| Crystal | Space group | Case | Functional | Result |
|---|---|---|---|---|
| Zn3Se2Te | No. 44 | -1.5% biaxial strain in the (001) plane | SevenNet-l3i5+D3(BJ) (machine-learned potential) | strain energy 1.731 meV atom⁻¹; average of the two in-plane principal stresses (tension taken as positive) -0.774 GPa |
| ZnNa2SiS2Se2 | No. 42 | +2.4% biaxial strain in the (010) plane | PET-OMAD-S (machine-learned potential) | strain energy 7.689 meV atom⁻¹; average of the two in-plane principal stresses (tension taken as positive) 2.059 GPa |
| Al3PAs2 | No. 119 | +1% biaxial strain in the (001) plane | r2SCAN | strain energy 1.706 meV atom⁻¹; average of the two in-plane principal stresses (tension taken as positive) 1.232 GPa |
| InScS2 | No. 160 | -2.4% biaxial strain in the (0001) plane | PBEsol | strain energy 9.087 meV atom⁻¹; average of the two in-plane principal stresses (tension taken as positive) -2.856 GPa |
| ordered Ge0.25Si0.75 | No. 9 | +3% uniaxial strain along [100] | Tersoff (force field) | strain energy 5.857 meV atom⁻¹; uniaxial stress (tension positive) 3.341 GPa |
| 1T-HfSe2 | P-3m1 | -0.5% uniaxial strain along [11-20] | r2SCAN+D3(BJ) | strain energy 0.260 meV atom⁻¹; uniaxial stress (tension positive) -0.613 GPa |
| SnSiO4 | I-4 | +3% biaxial strain in the (001) plane | PBEsol | strain energy 2.021 meV atom⁻¹; average of the two in-plane principal stresses (tension taken as positive) 0.804 GPa |
| half-Heusler PdYSb | No. 216 | -2.4% biaxial strain in the (001) plane | MS1 | strain energy 15.44 meV atom⁻¹; average of the two in-plane principal stresses (tension taken as positive) -4.508 GPa |
| Cs2SeI4 | I4/mmm | -3% biaxial strain in the (001) plane | PET-OMAD-S+D3(BJ) (machine-learned potential) | strain energy 6.606 meV atom⁻¹; average of the two in-plane principal stresses (tension taken as positive) -0.928 GPa |
| BiTeF | No. 156 | +0.8% uniaxial strain along [11-20] | r2SCAN+D3(BJ) | strain energy 0.330 meV atom⁻¹; uniaxial stress (tension positive) 0.533 GPa |
| AlKSeTe | No. 24 | +3.6% uniaxial strain along [010] | PBEsol+D3(BJ) | strain energy 5.072 meV atom⁻¹; uniaxial stress (tension positive) 1.571 GPa |
| B2PAs | Pmc21 | +2.4% biaxial strain in the (001) plane, other dimensions held | rSCAN | strain energy 18.72 meV atom⁻¹; average of the two in-plane principal stresses (tension taken as positive) 9.506 GPa |